Computed values

| crystal | case | method | result |
|---|---|---|---|
| reactant complex of the gas-phase oxidative addition Ru(dmbd)(CO)2 + HF → RuH(dmbd)F(CO)2 | singlet; dmbd: 2,3-dimethylbutadiene | ωB97X-D3(BJ) | fluorine–hydrogen distance for the bond that the reaction cleaves 0.95 Å; F-H Mayer bond order (bond broken by the reaction) 0.88; r(Ru–F) for the bond made in the reaction 2.51 Å; Mayer bond order of the Ru–F bond formed in the reaction 0.15; r(Ru–H) for the bond made in the reaction 2.36 Å; Mayer bond order of the Ru–H bond formed in the reaction 0.04 |
| transition structure for RhHClF(PF3) formation from RhCl(PF3) and HF by gas-phase oxidative addition | on the singlet surface | ωB97X-D3(BJ) | F···H separation in the bond undergoing cleavage 1.35 Å; F-H Mayer bond order (breaking bond) 0.31; bond-forming Rh···F distance 2.04 Å; BO_Mayer(Rh–F) of the forming bond 0.45; bond-forming Rh···H distance 1.56 Å; BO_Mayer(Rh–H) of the forming bond 0.65 |